Q: What does optB88-vdW give for Ru2NiSi6 (Immm) (on the lattice of Co2NiSi6)?
A: The density of electronic states g(E) within roughly 0.2 eV on either side of the Fermi level is 0.329 states/eV per atom.

Task: estimate the BLYP result for orthorhombic SnCu6Sb (Pmm2) (+3% [001] uniaxial strain) (remark: doubtful: it relaxed to a cell whose proportions differ from the given one's by over 8%).
Answer: density of electronic states g(E) within roughly 0.2 eV on either side of the Fermi level 0.313 states/eV per atom, strain energy 1.068 meV per atom and axial stress under uniaxial loading (tensile positive) 0.730 GPa

Task: estimate the RPBE result for rhombohedral Cu4PdLa (R3m) (at 3 GPa).
Answer: density of electronic states g(E) within roughly 0.2 eV on either side of the Fermi level 0.493 states/eV per atom

Q: What does DFT (PBEsol) give for orthorhombic SnAuNi2 (Cmcm) (uniaxial ε_[100] = +2.4%, ε⊥ = 0)?
A: The density of electronic states g(E) within roughly 0.2 eV on either side of the Fermi level is 0.553 states/eV per atom, the strain energy is 4.154 meV per atom and the axial stress under uniaxial loading (tensile positive) is 4.049 GPa.

Task: estimate the DFT (PBEsol) result for trigonal Cd2SrPSb (P3m1).
Answer: density of electronic states g(E) within roughly 0.2 eV on either side of the Fermi level 0.034 states/eV per atom

Task: estimate the DFT (PBE) result for cubic Si4GeC3 (P-43m) (-2% [111] uniaxial strain) (remark: doubtful).
Answer: density of electronic states g(E) within roughly 0.2 eV on either side of the Fermi level 0.106 states/eV per atom

Task: estimate the SCAN result for CoNi2Cu3 (Pmmm).
Answer: density of electronic states g(E) within roughly 0.2 eV on either side of the Fermi level 0.685 states/eV per atom, degree of spin polarisation around EF -55.41 % and maximum site-projected spin moment 1.991 Bohr magnetons

Task: estimate the DFT (r2SCAN) result for CsCl-type ruthenium monosilicide (Pm-3m) (at 12 GPa).
Answer: density of electronic states g(E) within roughly 0.2 eV on either side of the Fermi level 0.090 states/eV per atom